DFT results

Compound & Space group & Functional & Calculated band gap [eV] \\
\hline
LaCdPS & No. 166 & HSE & 1.3 \\